Computed values

HSE06 (relaxed in HSE06) predicts that vacant O site in low-density amorphous InGaZnO₄ (mass density 5.24 g/cm³) (realization no. 8 of the 168-atom cell) (remark: a learned potential made the glass; not checked against measurements; the RPA puts such levels lower in energy; corrected for the glass's own relaxation) has a defect level +2/0 below EC (positive = below the CBM), with each charge state at its minimum-energy site of 0.02 eV.